DFT results

## amorphous HfO2 film surface with an areal OH density of 6.7/nm², reaction C4H12NOSi* + H2O → C4H13NOSi + OH* at a full inhibitor layer of bis(dimethylamino)dimethylsilane (bound by SiMe2(NMe2)2 + H* → SiC4H12N* + C2H7N; 1.7 per nm²), at a gas pressure of 10 Pa, in a 1.19 nm² simulation cell
transition-state theory on ωB97M-V//r2SCAN+rVV10 results
remark: r2SCAN+rVV10 missed its lab check on layers' densities and losses; one patch of a glass that a learned potential made
log10 of the net turnover frequency in s⁻¹ at 150 °C, neglecting competing reactions: -4.3
log10 of the net turnover frequency in s⁻¹ at 250 °C, neglecting competing reactions: -2.1
log10 of the net turnover frequency in s⁻¹ at 350 °C, neglecting competing reactions: -0.6
log10 of the net turnover frequency in s⁻¹ at 450 °C, neglecting competing reactions: 0.3

## one H2O molecule on free-standing pristine monolayer InSe
RPBE-D3(0) on r2SCAN+rVV10 geometries results
remark: r2SCAN+rVV10 missed its lab check on the few such cases measured; bonds of the sheet break open; an electronic state is unsure; partly strain, at r2SCAN+rVV10's lattice constant
height of the highest peak of the crossing energy profile above the well within the opening: 0.84 eV

## Ba [Fm-3m], r2SCAN structure
LAK results
remark: the lattice has imaginary phonons at 295 K in one or more functionals
⟨v_F⟩: 3.11 ×10⁵ m/s

## a free-standing (100) film of 6 cation layers cut from monoclinic (P21/c) Hf0.5Zr0.5O2, Hf and Zr in alternate planes, at +1.5% biaxial strain, bare
one-shot HSE06 on r2SCAN+rVV10 orbitals and geometries results
remark: not checked against measurements
γ_surf (mean of both faces, relative to the equally strained crystal): 1.66 J/m²
excess energy over the strain-free bulk monoclinic polymorph (P21/c): 509.1 meV per cation
energy of the equally strained parent crystal relative to the unstrained bulk monoclinic (P21/c) phase: 20.0 meV per cation

## clean Si(001)-2×1, band of the Ge-H stretch of GeH bonded to three Si (one mode per cell) at the reacting site after the step SiH2Cl2(g) → SiHCl2* + H* (at neighbouring atoms of two dimers in one row (bare Ge and bare Ge)), 2.4 nm² cell
r2SCAN+rVV10 results
remark: the product may have lower forms
average interatomic distance in the bonds that stretch: 1.540 Å
interatomic force constant along the bond axis, from the Cartesian Hessian: 15.1 eV/Å²

## the gas-phase dissociation MoHCl3⁻ → MoHCl2⁻ + Cl
ωB97M-V//ωB97X-D3(BJ) results
remark: not checked against measurements
D(0 K): 3.93 eV

## V_O near the SiO2/Si(001) interface, 1.3 Å into the amorphous SiO2 from interface 1, total charge +1, reaction: Si-H-Si → Si-Si + H on a nearby anion
HISS + transition-state theory with a kT/h prefactor results
remark: one path at one site in one model; the products have a lower arrangement; not checked against measurements
log10(k_rev/s⁻¹) with zero-point energy correction at 125 °C: -6.1
log10(k_rev/s⁻¹) with zero-point energy correction at 400 °C: 1.9

## pristine NiAl(110), C atom (in C2H5; bonded to 2 H and C, and to Al and 2 Ni of the surface) of reacted GaEt3 (split into C4H10Ga (on Al and Ni) and C2H5 (on Al and Ni)), 1.08 nm⁻² coverage
PBEsol ΔSCF on r2SCAN+rVV10 geometries results
remark: its lab check passed, but had no case like this; other products may be lower
C 1s binding energy (referenced to the Fermi level, calibrated to one measured line): 284.05 eV

## amorphous gallium zinc oxide with an atomic Ga:Zn ratio of 1:5, H atom (neighbours Zn at 1.68 Å (which has 3 O), Zn at 2.01 Å (4 O), Zn at 2.16 Å (4 O); nearest O at 2.55 and 2.70 Å) at interstitial H (charge -1; as H on metal; nearest metals Zn at 1.7 Å, Zn at 2.0 Å, Zn at 2.2 Å, Zn at 3.0 Å and Ga at 3.2 Å)
HSE06 on r2SCAN geometries results
remark: such values missed their lab check, which had only other elements; a learned potential made the glass; usually not the lowest form at this charge
²H NMR quadrupolar coupling parameter C_Q: 0.039 MHz
asymmetry parameter η of the electric field gradient tensor: 0.17

## amorphous oxide with a metal composition of In:Ga:Zn = 3:1:2, O atom (neighbours Zn at 1.84 Å (which has 4 O), In at 2.10 Å (5 O), In at 2.13 Å (5 O); 3.04 Å from the defect) at an O vacancy holding one H (charge +1; as H on metal; the missing O was bonded to 2 In and 2 Zn; nearest metals Zn at 1.9 Å, In at 2.1 Å, In at 2.9 Å, Zn at 3.1 Å and Ga at 3.1 Å)
LAK on r2SCAN geometries results
remark: such values missed their lab check; a learned potential made the glass
nuclear quadrupole coupling constant C_Q of ¹⁷O: 4.33 MHz
asymmetry parameter η of the electric field gradient tensor: 0.42

## regular Al–O bond near the interface between amorphous InGaZn4O7 and amorphous Al2O3 on top of it, 1.3 Å into the amorphous Al2O3 from interface 2, total charge 0, reaction: Al-O + H2 → Al-H + H-O
HSE results
remark: one path at one site in one model; not checked against measurements
reaction energy ΔE_r (E_FS − E_IS): 1.90 eV

## N occupying the oxygen site in a-InGaZnO4, fourfold O site in the pristine host, with Zn at 1.97 Å and In at 2.06, 2.20 and 2.21 Å
HSE06 (relaxed in HSE06) results
remark: a learned potential made the glass; not checked against measurements, and a related check on crystals missed; one site in one model
effective correlation energy U: 0.54 eV

## Mo deposition on an Mo(110) substrate by thermal ALD with sequential exposures to MoI4 and then B2H6, doses: 10 Pa for 2 s then 100 Pa for 10 s, with 5 s purges
a mean-field microkinetic model on RPBE//rev-vdW-DF2 (worse than guessing on published processes) results
remark: this model missed its lab check; unlimited, CVD-like growth from an endless supply of gas, with solid MoB favoured
net Mo atom uptake per ALD cycle at 300 °C: 70 atoms/nm²
net Mo atom uptake per ALD cycle at 400 °C: 1600 atoms/nm²

## cubic metallic rhodium (Rh) [Fm-3m], Ga(Rh)
PBEsol + defect scattering theory results
specific residual resistivity (dilute limit): 3.22 μΩ cm per at.%

## pristine ZrN(100) surface, etch step *NH + HBr(g) → Br (on 1 Zr) + *NH-H (HBr splitting its H-Br bond; once the site has reacted with 1 HBr), A = 1.36 nm² per surface cell
r2SCAN+rVV10 results
Bader charge on the reacting Zr atom in the transition state: 1.98 e
Bader charge on the reacting N atom in the transition state: -1.73 e
Bader charge on the reacting Br atom in the transition state: -0.36 e
Bader charge on the reacting H atom in the transition state: 0.20 e

## zircon-type hafnium(IV) silicate, P(Si), net magnetization 0 μB (q = -1), 1 μB (q = -2)
HISS results
remark: it has rearranged away from the named sites; one charge is never the lowest (negative U); from an extrapolated curve; such values missed their lab check
reorganization energy in charge state -2, from the optimized geometry of charge state -1: 2.78 eV
Huang–Rhys factor in charge state -2, starting from the geometry of charge state -1: 62

## purple plague (AuAl2) [Fm-3m], r2SCAN structure
LAK + Boltzmann transport with a constant mean free path results
remark: not checked against measurements
[ρ(B) − ρ(0)]/ρ(0) (orbital, B ⊥ J, mean of three axes, Bλ = 100 T nm): 0.73 %
[ρ(B) − ρ(0)]/ρ(0) (orbital, B ⊥ J, mean of three axes, Bλ = 1000 T nm): 21 %
longitudinal orbital magnetoresistance Δρ/ρ at Bℓ = 100 T nm, averaged over three axes: 0.74 %
longitudinal orbital magnetoresistance Δρ/ρ at Bℓ = 1000 T nm, averaged over three axes: 18 %

## free pair of neutral titanium and mercury atoms, CM-frame energies, classical scattering off the repulsive wall of the lowest electronic state found
scalar-relativistic LDA results
remark: not checked against measurements
transport cross-section σ_tr at E = 100 eV: 4.54 Å²
transport cross-section σ_tr at E = 300 eV: 2.84 Å²
transport cross-section σ_tr at E = 1000 eV: 1.58 Å²
transport cross-section σ_tr at E = 3000 eV: 0.850 Å²

## the reaction Mo(NH3)F* → Mo(NH3)* + F* on Mo/N-terminated β-Mo2N(001)
harmonic transition-state theory on optB88-vdW//rev-vdW-DF2 results
remark: the same calculation in rev-vdW-DF2 missed its lab check on barriers; a lower minimum than the products' lies just after the saddle
log10 of the backward rate constant in site⁻¹ s⁻¹ at 300 °C and unit coverages: 9.0

## SiI2 adsorbed on the (10-12) facet of NbSi2 with Si as the terminating layer
RPBE//rev-vdW-DF2 results
remark: the same calculation in rev-vdW-DF2 missed its lab check; the surface itself rearranges; some starts fell apart, so it may be short-lived
ΔE_ads (negative for stable adsorption): -1.46 eV
ΔE_form with HI, SiH4 and H2 gases as the energy reference: -1.49 eV

## GaAs(110), with one OH on each top Ga and one H on each top As, etch step *Ga + *OH + HF(g) + H2O(g) → *Ga-F + H2O(g) + H2O(g) (HF turning OH into H2O, with H2O as the proton's relay), 1.35 nm² cell
rev-vdW-DF2//r2SCAN+rVV10 results
remark: not checked against measurements; a better way to the gas may need less; the surface is metastable, as it has a lower form
effective barrier including desorption, defined as the largest rise from any state to a later state: 1.32 eV

## beta-trisilicon tetranitride, Si(N), N sublattice position coordinated by 3 Si atoms, mean separation 1.74 Å, total spin magnetization 1 μB (charge state 0), 0 μB (charge state -1), metastable state of the 0 defect
r²SCAN results
remark: one charge is never the lowest (negative U); such energies were too low in their lab check
vertical emission energy for radiative electron capture at charge state 0: 1.98 eV
E_abs for electron photoemission to the conduction band from q = -1 (vertical): 4.06 eV
classical (Franck-Condon) emission energy for radiative hole capture at charge -1: 0.93 eV
vertical optical transition energy for hole ionization at q = 0: 3.01 eV

## the aqueous cleavage of the Si-N bond of Si(NH2)3-NHSiH3 (a cluster model of silicon nitride) by water (helped by NH4⁺), 3 further explicit waters, etchant at 1 mol/L, associative path
r2SCAN-D4/SMD//B3LYP-D4 results
remark: this method missed its lab check
free energy of the H-transfer transition state TS4 relative to the isolated reactants at 25 °C: 0.9 kJ/mol
G(INT4, adduct) − G(separated reactants) at 25 °C: 0.4 kJ/mol
Gibbs energy change from the isolated reactants to the fifth transition state (H transfer) at 25 °C: 2.7 kJ/mol
G_rel of the 5th intermediate (adduct, T = 25 °C, referenced to separated reactants): -4.7 kJ/mol
free energy of the sixth transition state (Si-N bond breaking) relative to the isolated reactants at 25 °C: 1.3 kJ/mol
ΔG of the product complex vs. separated reactants (25 °C): -80.6 kJ/mol

## 4H-carborundum, V(Si)-N(C) pair, 4H polytype, charge state -1, point group Cs
PBEsol at r2SCAN's lattice results
interatomic distance d_N–Si from the defect N, averaged over 3 adjacent Si atoms: 1.770 Å

## perovskite BaTiO3 with 7 Ti replaced by Zr in a supercell of 8 formula units, one SQS supercell relaxed to zero stress, P1 symmetry
r2SCAN+rVV10 results
remark: not checked against measurements; its symmetry isn't settled
effective number of nearest neighbors around Zr: 6
maximum Zr displacement from the ideal position: 0.04 Å
avg. bond distance for Ti: 2.004 Å
shortest Ti–X bond (X = any bonded atom): 1.958 Å
effective number of nearest neighbors around Ti: 5.9
maximum Ti displacement from the ideal position: 0.07 Å

## amorphous carbon hydrogenated to 36 at.% H (model composition C96H54), one CO2 molecule, at the bottleneck of a single glass model, 24-ring of C atoms, centered 2.03 Å from the nearest atom of the undeformed glass, closest gas–glass pair O–H at 1.91 Å
PBE0-D3(BJ) on r2SCAN+rVV10 geometries results
remark: not checked against measurements; the glass is a bond-switching model; for the intact gas, which may also react with the glass
E_TS − E_gas for permeation (TS: highest point of the easiest path through the glass, gas: free-gas reference state): 0.88 eV
energy barrier for diffusion along the easiest path through the glass (highest point minus lowest-energy site): 1.26 eV

## (2×2)-O/Ru(0001) (0.25 ML, hcp hollow), N atom (in H3N2; bonded to 2 H and N, and to Ru of the surface) of the adsorbed product of the step N2H4 → NHNH2* + H* (N2H4 dissociates at a bond to H), 0.99 nm⁻² coverage
r2SCAN ΔSCF on r2SCAN+rVV10 geometries results
remark: not checked against measurements; the product may have lower forms
ΔBE(N 1s) vs. N bonded to 2 H and N in N2H4(g) after adding Φ of the adsorbate-free surface: -0.16 eV
N 1s core-level shift in the initial-state approximation (referenced to N bonded to 2 H and N in gas-phase N2H4, with the pre-adsorption work function added): 3.41 eV
ΔBE_final-state(N 1s) relative to N bonded to 2 H and N in N2H4(g) after adding Φ of the adsorbate-free surface: -3.57 eV

## electron-impact ion-pair formation from gas-phase FeOF2 giving FeF2⁺ and O⁻
PBE0-D3(BJ)//ωB97X-D3(BJ) results
remark: not checked against measurements; the double hybrid and the other functionals disagree
thermodynamic threshold (T = 0 K): 11.49 eV

## cubic copper (Cu) [Fm-3m], free-standing 0.83 nm thick (111) film, thickness 4 ML, temperature 300 K, current direction [1-21]
PBEsol on rescaled r2SCAN geometries results
remark: not checked against measurements
Sharvin conductance per width G_Sh/W at a Fermi-level offset of -0.2 eV: 12.0 G₀/nm
Sharvin conductance per width G_Sh/W at a Fermi-level offset of -0.1 eV: 12.1 G₀/nm
Sharvin conductance per width G_Sh/W at a Fermi-level offset of +0.1 eV: 12.5 G₀/nm
Sharvin conductance per width G_Sh/W at a Fermi-level offset of +0.2 eV: 12.6 G₀/nm

## wurtzite GaN with 25% Gd on the cation sublattice, zero stress, single Ga36Gd12N48 SQS, monodomain state
GGA-PBEsol results
remark: not checked against measurements
e33: 1.45 C/m2
e31: -0.60 C/m2
e15: -0.33 C/m2
clamped-film piezoelectric coefficient e31,f: -1.27 C/m2

## trigonal nickel copper antimonide NiCuSb2 [P-3m1], (10-10) surface orientation, [-12-10] transport direction, no grain boundaries, purely diffuse surface scattering
r2SCAN + a Boltzmann size-effect model results
remark: not checked against measurements; its bulk resistivity comes from a calculation that missed its lab check
resistivity at 295 K for a film thickness of 5 nm: 16.9 μΩ-cm
resistivity at 295 K for a film thickness of 10 nm: 12.7 μΩ-cm
resistivity at 295 K for a film thickness of 20 nm: 10.4 μΩ-cm

## am-Al2O3 with a surface OH concentration of 7.2 per nm², Cl atom (bonded to Si; accepting 2 H bonds from O) of intact adsorbed SiH2Cl2, 0.90 nm⁻² coverage
r2SCAN ΔSCF on r2SCAN+rVV10 geometries results
remark: its lab check passed, but had no case like this; one small patch, and a learned potential made the glass; the surface is metastable, as it has a lower form; a bond of the surface opens
chlorine 2p3/2 ionisation energy referred to the adsorbate-free surface's vacuum level after calibration against a single measured line: 203.55 eV